Computed values

PBEsol run on AlAs (aluminum arsenide) (F-43m), in compression along [111], other stresses relaxed finished: true compressive stress (at 12% compressive strain) = 14.2 GPa, true compressive stress (at 14% compressive strain) = 16.1 GPa, true compressive stress (at 16% compressive strain) = 17.6 GPa, true compressive stress (at 18% compressive strain) = 18.7 GPa
RPBE run on ZrN (zirconium nitride) (Fm-3m), in compression along [111], other stresses relaxed finished: true compressive stress (at 12% compressive strain) = 38.4 GPa, true compressive stress (at 14% compressive strain) = 43.8 GPa, true compressive stress (at 16% compressive strain) = 48.5 GPa, true compressive stress (at 18% compressive strain) = 51.5 GPa, true compressive stress (at 20% compressive strain) = 52.1 GPa, true compressive stress (at 22% compressive strain) = 50.5 GPa
PBEsol run on GaSb (gallium antimonide) (F-43m), in compression along [111], other stresses relaxed finished: true compressive stress (at 0.8% compressive strain) = 0.76 GPa, true compressive stress (at 2% compressive strain) = 1.92 GPa, true compressive stress (at 4% compressive strain) = 3.82 GPa, true compressive stress (at 6% compressive strain) = 5.54 GPa, true compressive stress (at 8% compressive strain) = 7.20 GPa, true compressive stress (at 10% compressive strain) = 8.79 GPa
PBEsol run on Rh (rhodium) (Fm-3m), in compression along [110], other stresses relaxed finished: true compressive stress (at 0.8% compressive strain) = 3.84 GPa, true compressive stress (at 2% compressive strain) = 10.2 GPa, true compressive stress (at 4% compressive strain) = 22.5 GPa, true compressive stress (at 6% compressive strain) = 37.0 GPa, true compressive stress (at 8% compressive strain) = 53.6 GPa, true compressive stress (at 10% compressive strain) = 72.2 GPa